wurtzite AlN co-doped with Zn (25% of cation sites) and Ge (25% of cation sites), zero pressure, one Al24Zn12Ge12N48 SQS / r²SCAN+rVV10 / longitudinal sound velocity v33^D: 9.08 km/s
gas-phase reaction Hf(MeCp)2(CH3)2 + SiH3OH → Hf(OSiH3)(MeCp)2(CH3) + CH4, second reactant: a molecular model of a lone silanol, in its smallest model; surface modeled: silica / PW6B95-D3(BJ)//ωB97X-D3(BJ) (remark: not checked against measurements) / enthalpy of reaction at 298 K: -199.8 kJ mol⁻¹
gas-phase dissociative electron attachment e⁻ + SiMe(NCO) → SiMe⁻ + NCO / CCSD(T)//ωB97X-D3(BJ) (remark: not checked against measurements) / thermodynamic threshold energy at 0 K: 3.98 eV
bare W(110), surface W atom (bonded to 10 W, and to F of the adsorbate; 0.1 Å above the adsorbate-free surface's top heavy atom; one of 3 alike) beside intact adsorbed SiF4, coverage 0.88 per nm² / r²SCAN+rVV10 (remark: partly dissociated, with a bond stretched by over 18%; at best metastable, as a reacted form is lower) / shortest W–W bond: 2.70 Å / d_max(W–W): 3.21 Å / bond length between surface W and adsorbate F: 2.12 Å
Mn solute at the Σ7(21-30)[0001] STGB in hcp Ru, one Ru atom replaced by solute per 0.61 nm² of GB, 3.1 Å from the boundary plane / DFT-r2SCAN (remark: this method missed its lab check) / segregation energy ΔE_seg from a bulk Ru substitutional site (negative if bound): -0.17 eV
reaction Mo(NH)* → Mo* + NH* on Mo/N-terminated β-Mo2N(001) / harmonic transition-state theory on RPBE//rev-vdW-DF2 (remark: the program warned about an electronic state; the saddle has no imaginary mode on a rigid slab; the barrier may be too low, as DFT didn't follow the whole path) / lg(k_fwd/s⁻¹) at 200 °C: 0.5 / lg(k_fwd/s⁻¹) at 300 °C: 2.5 / lg(k_fwd/s⁻¹) at 400 °C: 3.9
OH-terminated amorphous HfO2 (6.7 OH nm⁻²), inhibitor layer of diethyl sulfide (bound by Et2S → Et2S*), 0.8 molecules per nm² in a 1.19 nm² surface cell / transition-state theory on optB88-vdW//r²SCAN+rVV10 (remark: r2SCAN+rVV10 missed its lab check on layers' densities and losses; one patch of a glass that a learned potential made; this layer may not form) / log10 of the first-order rate constant for molecular desorption in s⁻¹ at 150 °C: 3.1 / log10 of the first-order rate constant for molecular desorption in s⁻¹ at 250 °C: 5.8 / log10 of the first-order rate constant for molecular desorption in s⁻¹ at 350 °C: 7.5 / log10 of the first-order rate constant for molecular desorption in s⁻¹ at 450 °C: 8.8
gaseous Ir(C2H5)Cl2 / PBE0-D3(BJ)//ωB97X-D3(BJ) (remark: a species has a lower, rearranged form; strong spin-orbit coupling is left out) / spin-state splitting (singlet minus triplet): 10.3 kJ mol⁻¹
clean Si(111)-2×2 adatom surface, reaction Ge2H6(g) → GeH3* + GeH3* (dissociative adsorption; GeH3 goes to the Si rest atom and GeH3 to the Si adatom) at an adatom and the nearest rest atom (bare Si and bare Si), 1.54 nm² supercell / HSE06-D3(BJ)//r²SCAN+rVV10 (remark: r2SCAN+rVV10 missed its lab check on barriers) / activation barrier from the adsorbed state: 0.52 eV / ΔETS with reactants at infinite separation as reference: -0.06 eV / reverse barrier: 2.41 eV / energetic span δE, max(Ej − Ei) with state j after state i: 0.52 eV
In-substituted anatase TiO2 with 2 In on the Ti sublattice and 1 vacancy on the O sublattice per 24 f.u., stress-free orthorhombic cell (Pmm2), most stable ordering examined / r²SCAN+rVV10 (remark: not checked against measurements) / In effective coordination number: 5.6 / max. In displacement from ideal site: 0.10 Å / max. O displacement from ideal site: 0.50 Å
bare MgO(100), etch step *Mg + *OH + HBr(g) → *Mg-Br + H2O(g) (HBr turning OH into H2O; once the site has reacted with 1 HBr), 1.41 nm² cell / HSE06-D3(BJ)//r²SCAN+rVV10 (remark: not checked against measurements) / reactant adsorption energy (negative if bound): -0.76 eV / energy of reaction for infinitely separated reactants and products: 0.30 eV / E(adsorbed products) − E(separated reactants): 0.18 eV / desorption energy of the gas-phase product: 0.12 eV
uncovered Pt(111) surface, reaction H2 → H* + H* (dissociative adsorption), 1.07 nm² supercell / r²SCAN+rVV10 (remark: not checked against measurements; its electronic state is in doubt) / adsorption energy before reaction (negative if bound): -0.07 eV / reaction energy from separated reactants to product: -1.05 eV / product energy referenced to the separated reactants, at the energetically preferred site found: -1.14 eV
orthorhombic Pd4Sc5Si6 (Immm, #71), relaxed using the r2SCAN functional, a the shortest axis and c the longest / PBEsol + Boltzmann transport with a constant mean free path (remark: the same calculation in r2SCAN missed its lab check; so anisotropic that a polycrystal's value can lie far from the mean) / nH(295 K) from the magnitude of the mean Hall coefficient: 1.72 ×10²² cm⁻³ / Hall mobility at 295 K normalized to a 1 nm mean free path: 1.01 cm²/(V s)
(0001) surface of β-Si3N4 with NH2 and NH coverages of 6.0 and 6.0 nm⁻², F atom (bonded to C; 1.7 Å above the adsorbate-free surface's top heavy atom; one of 3 alike) of intact adsorbed hexafluoroacetylacetone (enol), areal coverage of 0.67 per square nanometer / HSE06 ΔSCF on r²SCAN+rVV10 geometries (remark: not checked against measurements; at best metastable, as a reacted form is lower) / F 1s binding energy minus that of F bonded to C in gaseous hexafluoroacetylacetone at 1.34 Å from its non-hydrogen neighbor: -2.73 eV
aqueous [WF6]⁻, octahedral, doublet / B3LYP-D4/C-PCM with no outer waters / harmonic wavenumber of the highest-frequency mode: 668 cm⁻¹
atomic N adsorbed on Si-terminated RhSi(011) (MnP structure type, axes b < a < c), supercell area of 1.58 nm² / RPBE//rev-vdW-DF2 (remark: not checked against measurements; the surface itself rearranges; at best metastable in rev-vdW-DF2; lies above a mixture of thinner and denser layers in rev-vdW-DF2) / average formation energy per adsorbate with respect to N2 gas, 7.6 adsorbates/nm²: 0.96 eV
an isolated pair of neutral K and Mn atoms, lowest electronic state found, head-on collision, by centre-of-mass energy / scalar-relativistic MP2 (remark: not checked against measurements) / internuclear separation at closest approach for E = 3000 eV: 0.3261 Å
the reaction SiBr3* → SiBr2* + Br* on Mo(321) / optB88-vdW//rev-vdW-DF2 (remark: the same calculation in rev-vdW-DF2 missed its lab check; a reactant or product has no intact minimum; further bonds break past the saddle) / forward barrier Ea,fwd, referenced to the adsorbed reactant: 0.08 eV
m-ZrO2 (111) slab in vacuum (P21/c, 5 cation layers), HCl coverage of 1 per 49 Å² on each side / r²SCAN+rVV10 (remark: not checked against measurements) / interlayer relaxation between cation layers 1 and 2 relative to the bulk (numbered from the surface, averaged over both faces): 0.2 % / interlayer relaxation between cation layers 2 and 3 relative to the bulk (numbered from the surface, averaged over both faces): 0.4 %
heavily doped Si (Fd-3m) with Al substituting for 1.85% of the host atoms (9.2×10²⁰ cm⁻³), periodically repeated neutral dopants, lattice constants fixed at the undoped r2SCAN values, no SOC / TASK on r²SCAN geometries (remark: the same calculation in HSE06 missed its lab check) / theoretical band gap change of the undoped host at the same hole concentration in a jellium background: 0.020 eV / m*_opt (undoped host + jellium, same hole concentration): 0.339 m_e / unscreened Drude plasma frequency of the pure host with equivalent jellium-compensated hole doping: 1.93 eV
indium zinc oxide (amorphous, 5 In per 1 Zn), In atom (neighbours O at 2.11, 2.14, 2.17, 2.17 and 2.30 Å; nearest metal Zn at 3.00 Å; 2.15 Å from the defect) at an O vacancy (charge +2; the missing O was bonded to 4 In; nearest metals In at 2.1 Å, In at 2.2 Å, In at 2.4 Å, In at 2.8 Å and In at 3.6 Å) / HSE06 on r²SCAN geometries (remark: such values missed their lab check, which had only other elements; a learned potential made the glass) / ¹¹⁵In nuclear quadrupole coupling constant (C_Q): 301 MHz / EFG asymmetry parameter η: 0.64
monoclinic IGZO (InGaZnO4) (P2/m, #10), lithium dopant on a zinc site complexed with a silicon dopant on a gallium site, Ga and Zn ordered in rows, charge 0, C1 symmetry, local vibrational mode: the 3rd highest of 4, mostly of atoms other than the defect's Si / DFT-r2SCAN (remark: its lab check passed, but had no case like this) / harmonic frequency: 806 cm⁻¹ / harmonic LVM frequency ω with ³⁰Si instead of ²⁸Si as the defect Si atom: 804 cm⁻¹
H_i defect in amorphous In-Ga-Zn oxide, cation ratio In:Ga:Zn = 4:2:3, mean over O sites whose first shell is 2 In + 1 Ga / DFT-r2SCAN (remark: a learned potential made the glass; not checked against measurements) / relative site energy versus the average O site (q = +1): -0.02 eV
one Ru adatom on free-standing monolayer 1T-PtSe2 with one Pt vacancy, landing site for approach from below / r²SCAN+rVV10 (remark: this method missed its lab check) / z coordinate relative to the sheet's mid-plane: 0.18 Å